At the r2SCAN+U level, CsPbPuCl₆ (C2, No. 5) shows a closest Pu–Cl contact distance of 2.73 Å, a closest Pb–Cl contact distance of 2.89 Å and a closest Cs–Cl contact distance of 3.51 Å.